Computed values

- wurtzite aluminium nitride [P63mc], Ca–Ca complex (Ca_Al–Ca_Al), charge -1, spin 1/2, about Cs symmetry, nucleus: N with 2 Al at 1.84 Å and 2 Ca at 2.21 to 2.27 Å, with the most spin: HSE isotropic hyperfine parameter A_iso of ¹⁴N 17.3 MHz, axial part b of the ¹⁴N hyperfine interaction (A∥ = a_iso + 2b) 36.0 MHz, ¹⁴N nuclear quadrupole coupling constant 6.06 MHz, quadrupole asymmetry parameter 0.33, site spin magnetisation (Voronoi-cell integration) 0.784 electrons, s contribution to the site's PAW-sphere spin magnetisation 0.016 electrons
- ZrSi2 [Cmcm], Be on Zr's site: PBEsol on r²SCAN geometries (remark: not checked against measurements) dissolution energy of Be with elemental bulk Be and Zr as reference states 4.33 eV
- rutile GeO2 [P42/mnm], N on O's site next to a vacancy of O, charge +1, nearly C2v symmetry, atom: the defect's N, with 3 Ge as neighbours: r²SCAN Einstein frequency along the stiffest axis (all other atoms fixed) 891 cm-1, Einstein-oscillator wavenumber ν̃_E for one atom vibrating along its second-stiffest axis in an otherwise rigid lattice 694 cm-1, Einstein wavenumber along the softest principal axis (all other atoms fixed) 367 cm-1
- V2AlC [P63/mmc], Os migration by the vacancy mechanism, on Al's site, paired with a vacancy of Al: optB86b-vdW on r²SCAN geometries (remark: the same calculation in r2SCAN missed its lab check; diffusion in real samples may be far faster) Q with thermal equilibrium vacancies (relative to bulk Al) 4.14 eV
- amorphous InGaZnO4 (a-InGaZnO4), O atom (bonded to 3 In and 1 Zn; 3.35 Å from the defect) at an O vacancy (charge +2; the missing O was bonded to 2 In and 2 Ga; nearest metals In at 2.2 Å, Ga at 2.3 Å, Ga at 2.4 Å, In at 2.7 Å and Ga at 3.3 Å): r²SCAN (remark: not checked against measurements; a learned potential made the glass; without the cell's charged background, about 0.2 eV higher per unit of positive charge; with the core hole its sign may differ) initial-state O 1s core-level binding energy shift relative to the O average in the defect-free film 0.06 eV, O 1s binding energy shift without final-state effects, relative to the same atom in the absence of the defect 0.09 eV
- gas-phase dissociative ionization e⁻ + MgCp(NHtBu) → Mg(NHtBu) + Cp⁺ + 2 e⁻: ωB97M-V//ωB97X-D3(BJ) (remark: not checked against measurements) thermochemical reaction threshold ΔE(0 K) 11.99 eV
- interstitial O near the interface of amorphous HfO2 on amorphous In3GaZn2O8, 5.1 Å into the amorphous HfO2 from interface 1, bonded to 3 Hf + 1 O at charge +2, bonded to 3 Hf at charge -2, Fermi level at the VBM of amorphous In3GaZn2O8, against O2 molecules: HSE (remark: one site in one model; the defect moves or rebonds away from this site; not checked against measurements) formation energy, charge state +2 1.31 eV, formation energy, charge state 0 0.75 eV, formation energy, charge state -1 2.11 eV
- amorphous Ga2O3 (a-Ga2O3), O atom (bonded to 3 Ga at 1.86 to 1.92 Å) (the higher in coupling of 2 such), defect-free, quenched sample 7: HSE06 on r²SCAN geometries (remark: such values missed their lab check; a learned potential made the glass) nuclear quadrupole coupling constant C_Q of ¹⁷O 7.54 MHz
- interstitial H near the interface of SiO2 on relaxed Si0.5Ge0.5(001), 0.3 Å into the Si0.5Ge0.5 from interface 1, bonded to 2 Si at charge +1, bonded to 1 Si at charge -1: HSE (remark: one site in one model; shallow levels aren't counted) stable charge state at the VBM of Si0.5Ge0.5 1 e, equilibrium charge state with EF at the conduction band edge of Si0.5Ge0.5 -1 e
- beta-trisilicon tetranitride, Ti–Mg complex (Ti_Si–Mg_Si), charge -1, spin 1/2, about C1 symmetry, nucleus: Mg with 4 N at 1.93 to 2.02 Å, part of the defect, 2.02 Å from the atom with the most spin: DD-PBE0 on HSE06 geometries magnesium-25 quadrupole coupling constant eQV_zz/h 8.35 MHz, site spin magnetisation (Voronoi-cell integration) -0.001 electrons
- (0001) face of wurtzite-structure ZnO after hydroxylation, carrying 5.6 OH bridges per nm², surface O atom (bonded to H and 2 Zn; 0.1 Å above the adsorbate-free surface's top heavy atom) beside the adsorbed product of the step OH* + AcOH → OAc* + H2O, coverage 0.92 per nm²: r²SCAN ΔSCF on r²SCAN+rVV10 geometries (remark: the slab has an unscreened polarization field; the slab's own field lowers the top's lines by roughly 0.2 eV against the substrate's; the product may have lower forms) O 1s binding energy (referenced to the vacuum level of the adsorbate-free surface, calibrated to one measured line) 534.33 eV, binding energy offset of the oxygen 1s photoemission peak from the substrate's own peak 1.06 eV, O 1s core-level shift excluding final-state screening, relative to the same line of the substrate 0.03 eV
- SiO2 on Si0.75Ge0.25(001) strained to Si, Si dangling bond (backed by two Si and one Ge, a centre of the Pb family) with P in place of the Si near the interface, 0.9 Å into the Si0.75Ge0.25 from interface 1: HSE (remark: one site in one model) net magnetic moment (spin only) in charge state 0 0.00 μB, minimum bond length at the P atom (P–Si bond), charge state 0 2.236 Å, IAO charge on the phosphorus atom (q = 0) -0.25 e